Simulation summary

According to LDA on rescaled PBEsol geometries, the A step (close-packed, with a square microfacet) on the Ti-ended (111) surface of TiN (Fm-3m) (unreconstructed, one layer high, from the vicinal (112) surface with terraces 6.9 Å wide, lowest-energy edge termination in PBEsol at midway chemical potentials, whose least coordinated atom is N with 3 neighbours, with 1.3 more N atoms per period than the crystal and its terraces would have) (remark: the same calculation in r2SCAN+rVV10 missed its lab check; the unreconstructed terrace may be unstable against steps) has a step formation energy per period (chemical potentials midway between the pure elements' limits) of -697 meV, a step formation energy per length (chemical potentials midway between the pure elements' limits) of -235.8 meV/Å, a step formation energy per period (Ti-rich, at pure Ti's chemical potential) of 2207 meV and a step formation energy per period (N-rich, at pure N's chemical potential) of -3601 meV.